With r2SCAN+rVV10, we obtain for intermetallic CaIn2Bi3 (space group C2/c) a free-carrier plasma frequency of 4.59 eV, a root mean square (RMS) electron velocity on the Fermi surface of 7.27 ×10⁵ m/s, a product of electrical resistivity ρ and carrier mean free path λ of 18.3 ×10⁻¹⁶ Ω m², a minimum plasma frequency of 4.34 eV, a Drude plasma energy (maximum over directions) of 4.73 eV and a ρλ product along the best axis of 16.5 ×10⁻¹⁶ Ω m².

Calculations on the manganese cobalt gallium silicide Mn4Co8GaSi3 (space group R-3m) with r2SCAN yield a free-carrier plasma frequency of 3.60 eV, a root mean square (RMS) electron velocity on the Fermi surface of 3.83 ×10⁵ m/s, a product of electrical resistivity ρ and carrier mean free path λ of 16.0 ×10⁻¹⁶ Ω m², a minimum plasma frequency of 3.33 eV, a Drude plasma energy (maximum over directions) of 3.73 eV and a ρλ product along the best axis of 14.6 ×10⁻¹⁶ Ω m².

With r2SCAN, we obtain for Ag3Al5 (space group C2/m) a free-carrier plasma frequency of 7.01 eV, a root mean square (RMS) electron velocity on the Fermi surface of 9.98 ×10⁵ m/s, a product of electrical resistivity ρ and carrier mean free path λ of 10.6 ×10⁻¹⁶ Ω m², a minimum plasma frequency of 6.25 eV, a Drude plasma energy (maximum over directions) of 7.74 eV and a ρλ product along the best axis of 8.86 ×10⁻¹⁶ Ω m².

Calculations on V6PtGe (space group Pm-3) with r2SCAN yield a free-carrier plasma frequency of 1.76 eV, a root mean square (RMS) electron velocity on the Fermi surface of 1.25 ×10⁵ m/s and a product of electrical resistivity ρ and carrier mean free path λ of 22.5 ×10⁻¹⁶ Ω m².

With r2SCAN, we obtain for intermetallic YAgAl (space group Pnma) a free-carrier plasma frequency of 3.55 eV, a root mean square (RMS) electron velocity on the Fermi surface of 4.51 ×10⁵ m/s, a product of electrical resistivity ρ and carrier mean free path λ of 18.7 ×10⁻¹⁶ Ω m², a minimum plasma frequency of 3.14 eV, a Drude plasma energy (maximum over directions) of 4.11 eV and a ρλ product along the best axis of 14.0 ×10⁻¹⁶ Ω m².

With r2SCAN, we obtain for intermetallic BaLa2Ag (space group P4mm) a free-carrier plasma frequency of 3.01 eV, a root mean square (RMS) electron velocity on the Fermi surface of 3.96 ×10⁵ m/s, a product of electrical resistivity ρ and carrier mean free path λ of 22.3 ×10⁻¹⁶ Ω m², a minimum plasma frequency of 2.58 eV, a Drude plasma energy (maximum over directions) of 3.20 eV and a ρλ product along the best axis of 19.5 ×10⁻¹⁶ Ω m².

With r2SCAN, we obtain for intermetallic HoPtSn (space group P-62m) a free-carrier plasma frequency of 3.02 eV, a root mean square (RMS) electron velocity on the Fermi surface of 5.09 ×10⁵ m/s, a product of electrical resistivity ρ and carrier mean free path λ of 28.5 ×10⁻¹⁶ Ω m², a minimum plasma frequency of 2.35 eV, a Drude plasma energy (maximum over directions) of 4.04 eV and a ρλ product along the best axis of 15.6 ×10⁻¹⁶ Ω m².

With r2SCAN, we obtain for the cobalt nickel silicide Co3Ni3Si2 (space group R3m) a free-carrier plasma frequency of 6.06 eV, a root mean square (RMS) electron velocity on the Fermi surface of 4.22 ×10⁵ m/s, a product of electrical resistivity ρ and carrier mean free path λ of 8.01 ×10⁻¹⁶ Ω m², a minimum plasma frequency of 5.71 eV, a Drude plasma energy (maximum over directions) of 6.23 eV and a ρλ product along the best axis of 7.34 ×10⁻¹⁶ Ω m².

Calculations on the calcium aluminum silicide CaAlSi2 (space group Pnma) with r2SCAN yield a free-carrier plasma frequency of 3.72 eV, a root mean square (RMS) electron velocity on the Fermi surface of 5.33 ×10⁵ m/s, a product of electrical resistivity ρ and carrier mean free path λ of 21.3 ×10⁻¹⁶ Ω m², a minimum plasma frequency of 2.62 eV, a Drude plasma energy (maximum over directions) of 5.10 eV and a ρλ product along the best axis of 13.4 ×10⁻¹⁶ Ω m².

With r2SCAN, we obtain for LaRu2GeN (space group Cmcm) a free-carrier plasma frequency of 3.35 eV, a root mean square (RMS) electron velocity on the Fermi surface of 3.89 ×10⁵ m/s, a product of electrical resistivity ρ and carrier mean free path λ of 18.2 ×10⁻¹⁶ Ω m², a minimum plasma frequency of 2.75 eV, a Drude plasma energy (maximum over directions) of 3.69 eV and a ρλ product along the best axis of 15.5 ×10⁻¹⁶ Ω m².

Calculations on intermetallic RuPt3 (space group P4/mmm) with r2SCAN yield a free-carrier plasma frequency of 6.94 eV, a root mean square (RMS) electron velocity on the Fermi surface of 4.87 ×10⁵ m/s, a product of electrical resistivity ρ and carrier mean free path λ of 5.54 ×10⁻¹⁶ Ω m², a minimum plasma frequency of 5.89 eV, a Drude plasma energy (maximum over directions) of 7.42 eV and a ρλ product along the best axis of 4.81 ×10⁻¹⁶ Ω m².

Calculations on the titanium iron silicide Ti6FeSi2 (space group P-62m) with r2SCAN yield a free-carrier plasma frequency of 2.50 eV, a root mean square (RMS) electron velocity on the Fermi surface of 2.18 ×10⁵ m/s, a product of electrical resistivity ρ and carrier mean free path λ of 19.2 ×10⁻¹⁶ Ω m², a minimum plasma frequency of 1.95 eV, a Drude plasma energy (maximum over directions) of 3.33 eV and a ρλ product along the best axis of 13.0 ×10⁻¹⁶ Ω m².

Calculations on Pt4CuSn (space group C2/m) with r2SCAN yield a free-carrier plasma frequency of 5.87 eV, a root mean square (RMS) electron velocity on the Fermi surface of 7.12 ×10⁵ m/s, a product of electrical resistivity ρ and carrier mean free path λ of 10.6 ×10⁻¹⁶ Ω m², a minimum plasma frequency of 5.61 eV, a Drude plasma energy (maximum over directions) of 6.05 eV and a ρλ product along the best axis of 9.64 ×10⁻¹⁶ Ω m².

Calculations on the gadolinium technetium silicide GdTcSi (space group P4/nmm) with r2SCAN yield a free-carrier plasma frequency of 2.44 eV, a root mean square (RMS) electron velocity on the Fermi surface of 2.96 ×10⁵ m/s, a product of electrical resistivity ρ and carrier mean free path λ of 26.2 ×10⁻¹⁶ Ω m², a minimum plasma frequency of 0.54 eV, a Drude plasma energy (maximum over directions) of 2.96 eV and a ρλ product along the best axis of 17.8 ×10⁻¹⁶ Ω m².

Calculations on the cesium sodium cerium selenide Cs4NaCe3Se8 (space group R-3m) with r2SCAN+rVV10 yield a free-carrier plasma frequency of 0.08 eV, a root mean square (RMS) electron velocity on the Fermi surface of 0.08 ×10⁵ m/s, a product of electrical resistivity ρ and carrier mean free path λ of 627 ×10⁻¹⁶ Ω m², a minimum plasma frequency of 0.02 eV, a Drude plasma energy (maximum over directions) of 0.10 eV and a ρλ product along the best axis of 436 ×10⁻¹⁶ Ω m².

Calculations on intermetallic MoPd12Al3 (space group P4/mmm) with r2SCAN yield a free-carrier plasma frequency of 3.18 eV, a root mean square (RMS) electron velocity on the Fermi surface of 3.13 ×10⁵ m/s, a product of electrical resistivity ρ and carrier mean free path λ of 17.5 ×10⁻¹⁶ Ω m², a minimum plasma frequency of 2.06 eV, a Drude plasma energy (maximum over directions) of 3.61 eV and a ρλ product along the best axis of 14.2 ×10⁻¹⁶ Ω m².

Calculations on the platinum arsenide Pt8As (space group I4/mmm) with r2SCAN yield a free-carrier plasma frequency of 4.91 eV, a root mean square (RMS) electron velocity on the Fermi surface of 3.65 ×10⁵ m/s, a product of electrical resistivity ρ and carrier mean free path λ of 8.26 ×10⁻¹⁶ Ω m², a minimum plasma frequency of 4.74 eV, a Drude plasma energy (maximum over directions) of 5.24 eV and a ρλ product along the best axis of 7.44 ×10⁻¹⁶ Ω m².

With r2SCAN+rVV10, we obtain for TaNi2TeSe2 (space group P21/m) a free-carrier plasma frequency of 1.78 eV, a root mean square (RMS) electron velocity on the Fermi surface of 2.53 ×10⁵ m/s, a product of electrical resistivity ρ and carrier mean free path λ of 42.4 ×10⁻¹⁶ Ω m², a minimum plasma frequency of 1.01 eV, a Drude plasma energy (maximum over directions) of 2.55 eV and a ρλ product along the best axis of 21.1 ×10⁻¹⁶ Ω m².

With r2SCAN, we obtain for the scandium zirconium gallium nitride Sc2ZrGaN (space group P4/mmm) a free-carrier plasma frequency of 3.75 eV, a root mean square (RMS) electron velocity on the Fermi surface of 4.48 ×10⁵ m/s, a product of electrical resistivity ρ and carrier mean free path λ of 15.8 ×10⁻¹⁶ Ω m², a minimum plasma frequency of 3.56 eV, a Drude plasma energy (maximum over directions) of 4.11 eV and a ρλ product along the best axis of 14.0 ×10⁻¹⁶ Ω m².

With r2SCAN, we obtain for the calcium manganese nickel germanide Ca2MnNi3Ge4 (space group P-4m2) a free-carrier plasma frequency of 3.10 eV, a root mean square (RMS) electron velocity on the Fermi surface of 3.57 ×10⁵ m/s, a product of electrical resistivity ρ and carrier mean free path λ of 19.3 ×10⁻¹⁶ Ω m², a minimum plasma frequency of 2.18 eV, a Drude plasma energy (maximum over directions) of 3.47 eV and a ρλ product along the best axis of 15.6 ×10⁻¹⁶ Ω m².

With r2SCAN, we obtain for intermetallic Sc5Mg2Rh2Ga (space group P4/mbm) a free-carrier plasma frequency of 2.81 eV, a root mean square (RMS) electron velocity on the Fermi surface of 2.75 ×10⁵ m/s, a product of electrical resistivity ρ and carrier mean free path λ of 19.7 ×10⁻¹⁶ Ω m², a minimum plasma frequency of 2.47 eV, a Drude plasma energy (maximum over directions) of 3.38 eV and a ρλ product along the best axis of 16.6 ×10⁻¹⁶ Ω m².

Calculations on intermetallic Sc6CuAl3 (space group P21/m) with r2SCAN yield a free-carrier plasma frequency of 1.65 eV, a root mean square (RMS) electron velocity on the Fermi surface of 1.74 ×10⁵ m/s, a product of electrical resistivity ρ and carrier mean free path λ of 34.3 ×10⁻¹⁶ Ω m², a minimum plasma frequency of 1.35 eV, a Drude plasma energy (maximum over directions) of 1.86 eV and a ρλ product along the best axis of 26.7 ×10⁻¹⁶ Ω m².

Calculations on ScTiCu4ZnAl (space group P4/mmm) with r2SCAN yield a free-carrier plasma frequency of 4.15 eV, a root mean square (RMS) electron velocity on the Fermi surface of 5.19 ×10⁵ m/s, a product of electrical resistivity ρ and carrier mean free path λ of 15.6 ×10⁻¹⁶ Ω m², a minimum plasma frequency of 4.10 eV, a Drude plasma energy (maximum over directions) of 4.24 eV and a ρλ product along the best axis of 15.6 ×10⁻¹⁶ Ω m².

With r2SCAN, we obtain for La6Co3Ag (space group P21/m) a free-carrier plasma frequency of 1.64 eV, a root mean square (RMS) electron velocity on the Fermi surface of 2.07 ×10⁵ m/s, a product of electrical resistivity ρ and carrier mean free path λ of 41.7 ×10⁻¹⁶ Ω m², a minimum plasma frequency of 1.27 eV, a Drude plasma energy (maximum over directions) of 2.00 eV and a ρλ product along the best axis of 30.3 ×10⁻¹⁶ Ω m².